Computed values

- ZrSi [Cmcm], off-center Si on Zr's site: RPBE + dilute-defect thermodynamics (remark: not checked against measurements) effective E_f of the defect in stoichiometric material at low T 2.83 eV
- OsAl [Pm-3m], Os self-interstitial: RPBE + dilute-defect thermodynamics (remark: not checked against measurements; a host atom left its site as it relaxed; may not be converged with the cell's size) effective E_f of the defect in stoichiometric material at low T 6.13 eV
- Al4Ca [I4/mmm], Ca vacancy: RPBE + dilute-defect thermodynamics (remark: not checked against measurements) effective E_f of the defect in stoichiometric material at low T 0.55 eV
- PtAl2 [Fm-3m], Pt on Al's site: RPBE + dilute-defect thermodynamics (remark: not checked against measurements) effective E_f of the defect in stoichiometric material at low T 2.39 eV
- nickel monoaluminide (NiAl) [Pm-3m], Ni-on-Al antisite defect: PBEsol + dilute-defect thermodynamics (remark: not checked against measurements) effective E_f of the defect in stoichiometric material at low T 0.66 eV
- ZrSi2 [Cmcm], Si vacancy, the 4c Si site whose nearest neighbor is Si at 2.60 Å: r2SCAN + dilute-defect thermodynamics (remark: not checked against measurements) effective E_f of the defect in stoichiometric material at low T 1.51 eV
- Al8Mo3 [C2/m], Mo vacancy, Wyckoff position 2a of Mo, monoclinic cell with β = 101°: r2SCAN + dilute-defect thermodynamics (remark: not checked against measurements) effective E_f of the defect in stoichiometric material at low T 1.83 eV
- Al2Y [Fd-3m], Y-on-Al antisite defect: PBEsol + dilute-defect thermodynamics (remark: not checked against measurements) effective E_f of the defect in stoichiometric material at low T 1.87 eV
- Cu3Al [Pmmn], Cu vacancy, the 4e Cu site, with the a axis shorter than b: r2SCAN + dilute-defect thermodynamics (remark: not checked against measurements) effective E_f of the defect in stoichiometric material at low T 1.05 eV
- Al5W [P6_322], W vacancy: RPBE + dilute-defect thermodynamics (remark: not checked against measurements) effective E_f of the defect in stoichiometric material at low T 1.94 eV
- Al2Ti [Cmmm], Ti on Al's site, the 2b Al site, with the a axis shorter than b: RPBE + dilute-defect thermodynamics (remark: not checked against measurements; it's magnetic in only some functionals) effective E_f of the defect in stoichiometric material at low T 1.05 eV
- AuAl [P21/m], interstitial Au, cell with β = 92°: r2SCAN + dilute-defect thermodynamics (remark: not checked against measurements) effective E_f of the defect in stoichiometric material at low T 1.89 eV
- Ni2Si [Pnma], Si on Ni's site, the 4c Ni site whose nearest neighbor is Si at 2.29 Å: PBEsol + dilute-defect thermodynamics (remark: not checked against measurements) effective E_f of the defect in stoichiometric material at low T 2.59 eV
- osmium monosilicide (OsSi) [Pm-3m], Os vacancy: PBEsol + dilute-defect thermodynamics (remark: not checked against measurements) effective E_f of the defect in stoichiometric material at low T 1.15 eV
- Zr4Al3 [P6/mmm], Al vacancy: RPBE + dilute-defect thermodynamics (remark: not checked against measurements) effective E_f of the defect in stoichiometric material at low T 1.87 eV
- CuAl [C2/m], Cu vacancy, the 4i Cu site whose nearest neighbor is Al at 2.38 Å, cell with β = 125°: PBEsol + dilute-defect thermodynamics (remark: not checked against measurements) effective E_f of the defect in stoichiometric material at low T 0.55 eV